[DFT-r2SCAN] Cu3Au-type PtCu3, lead-for-copper substitution (Pb_Cu), 1 in 24: density of states N(E) averaged over approximately EF ± 0.4 eV = 0.314 states/eV per atom
[DFT-PBEsol] V-Mo compound V3Mo5 (Im-3m), neutral molybdenum vacancy defect (Va_Mo) (next to 8 Mo), 32-atom cell: density of states N(E) averaged over approximately EF ± 0.4 eV = 0.772 states/eV per atom